Calculated properties

Calculations on the (112̄0) surface of nickel bismuth telluride (NiBiTe) (P3m1) (12.0 Å thick) with SG4 yield a work function of 4.43 eV.